DFT results

Compound  Space group  Theory  Result
CsY₁₀C₄I₁₈  P1̄, No. 2  r2SCAN+rVV10  mean Bader charge (Cs) 0.86 e; mean Bader charge (Y) 1.82 e; mean Bader charge (C) -1.56 e; mean Bader charge (I) -0.71 e
Ba₂CaAg₆  P6/mmm, No. 191  r2SCAN  mean Bader charge (Ba) 1.26 e; mean Bader charge (Ca) 1.44 e; mean Bader charge (Ag) -0.66 e
Hf₃O  R3̄c, No. 167  r2SCAN  mean Bader charge (Hf) 0.51 e; mean Bader charge (O) -1.51 e
C₁₂H₈FeN₄S₂  C2/c, No. 15  r2SCAN+rVV10  mean Bader charge (Fe) 1.22 e; mean Bader charge (C) 0.25 e; mean Bader charge (N) -1.34 e; mean Bader charge (H) 0.09 e; mean Bader charge (S) 0.20 e
C13H17Cl2NO  P21  r2SCAN+rVV10  mean Bader charge (C) 0.11 e; mean Bader charge (H) 0.11 e; mean Bader charge (O) -1.20 e; mean Bader charge (N) -1.10 e; mean Bader charge (Cl) -0.50 e
SrPt2P3  P21/c  r2SCAN  mean Bader charge (Sr) 1.53 e; mean Bader charge (Pt) -0.48 e; mean Bader charge (P) -0.19 e
La₂Pt₄Zn₅  Fmmm, No. 69  r2SCAN  mean Bader charge (La) 1.63 e; mean Bader charge (Pt) -1.13 e; mean Bader charge (Zn) 0.25 e
C₅H₄ClNO₂  P2₁/c, No. 14  r2SCAN+rVV10  mean Bader charge (C) 0.53 e; mean Bader charge (H) 0.35 e; mean Bader charge (O) -1.24 e; mean Bader charge (N) -1.35 e; mean Bader charge (Cl) -0.19 e
CaTiN₂  R3̄m, No. 166  r2SCAN  mean Bader charge (Ca) 1.40 e; mean Bader charge (Ti) 2.07 e; mean Bader charge (N) -1.73 e
Pd₂GaAl₈  C2/m, No. 12  r2SCAN  mean Bader charge (Pd) -3.10 e; mean Bader charge (Ga) -1.27 e
KY(SeO₄)₂  C2/m, No. 12  r2SCAN  mean Bader charge (K) 0.91 e; mean Bader charge (Y) 2.36 e; mean Bader charge (Se) 3.02 e; mean Bader charge (O) -1.16 e
SiH₃I  P2₁/c, No. 14  r2SCAN+rVV10  mean Bader charge (Si) 2.62 e; mean Bader charge (H) -0.67 e; mean Bader charge (I) -0.59 e
MnNi₂Cu  P4/mmm, No. 123  r2SCAN  mean Bader charge (Mn) 0.68 e; mean Bader charge (Ni) -0.26 e; mean Bader charge (Cu) -0.16 e
Ta₄CoZn  P4/mcc, No. 124  r2SCAN  mean Bader charge (Ta) 0.61 e; mean Bader charge (Co) -1.44 e; mean Bader charge (Zn) -1.02 e
La₃ZnIn₃  C2/m, No. 12  r2SCAN  mean Bader charge (La) 1.32 e; mean Bader charge (Zn) -0.55 e; mean Bader charge (In) -1.14 e
ZrPd3Au4  Immm  r2SCAN  mean Bader charge (Zr) 1.88 e; mean Bader charge (Pd) -0.29 e; mean Bader charge (Au) -0.25 e